Computed values

formula, symmetry, system, method, remark, result, measured
W3MoS8, Imm2, -3% uniaxial strain along [100], DFT (LDA), -, "energy relative to the unstrained cell 12.83 meV/atom; uniaxial stress, positive in tension -8.335 GPa", -
tetragonal titanium dioxide, No. 136, lattice parameters set to GeO2 values, GW (G0W0 from PBE), -, calculated band gap 3.4 eV, "unstrained TiO2 (rutile, P42/mnm): band gap = 3.0 eV"
delta-TiCu, P4/mmm, +3.6% uniaxial strain along [100], DFT-PBEsol, without LO-TO splitting, highest zone-center phonon frequency 241 cm⁻¹, -
tetragonal barium indium niobate, No. 123, "biaxial ε∥ = -0.5%, (001) plane", SevenNet-l3i5 (machine-learned potential), -, "energy relative to the unstrained cell 0.670 meV/atom; mean in-plane stress, positive in tension -1.440 GPa", -
NiPbS2, P-3m1, -, MACE-MPA-0 (machine-learned potential), doubtful: it relaxed to a cell whose proportions differ from the given one's by over 8%, shear modulus (Hill average) 19.88 GPa; Young's modulus (Hill average) 54.30 GPa; elastic constant C11 95.22 GPa; elastic constant C12 49.52 GPa; elastic constant C13 54.62 GPa; elastic constant C33 99.19 GPa, -
tetragonal IrRuCr6N2, No. 123, "biaxial ε∥ = +2%, (001) plane", DFT-PBE, -, volume 11 Å³ per atom, -
trigonal ScInN2, No. 156, -, DFT-PBE, -, static dielectric constant 13, -
Rb4Pd3Ni3S8, C2, -, DFT-PBE, -, calculated band gap 0.9 eV, -
18R-zinc sulfide, -, -, LAK, -, calculated band gap 3.3 eV, ZnS (phase not stated): band gap = 3.7 eV (298 K)
hexagonal vanadium nitride, No. 194, "biaxial ε∥ = +1%, (0001) plane", DFT-PBE, -, strain normal to the (0001) plane -0.366 %, -
trigonal WCrN2, No. 164, -, DFT-PBEsol, doubtful, lattice constant a 2.772 Å; lattice constant c 5.389 Å; density 12.22 g/cm³; mean distance to the nearest neighbour 2.063 Å; shortest distance from W to its first shell of neighbours 2.154 Å; longest distance from W to its first shell of neighbours 2.154 Å, -
HfSi5C6, P3m1, -, GFN1-xTB (tight binding), doubtful, mean electron effective mass 7.83 electron masses, -
monoclinic Ge3Sc2Se3Te3, No. 12, under uniaxial strain of -0.8% in the [001] direction, DFT-PBE, -, lattice constant a 12.82 Å; lattice constant b 5.788 Å; lattice constant c 8.078 Å; density 5.351 g/cm³; mean distance to the nearest neighbour 2.783 Å; shortest distance from Sc to its first shell of neighbours 2.717 Å, -
monoclinic SnSiGe2, No. 8, under uniaxial strain of -1% in the [100] direction, DFT (r2SCAN), -, calculated smallest direct gap 0.428 eV, -
rhombohedral CeLi8O6, No. 148, -, hybrid DFT (HSE06), -, calculated band gap 4.7 eV, -
tetragonal tungsten triselenide, No. 113, -, DFT (LDA), -, calculated band gap 0.0 eV, -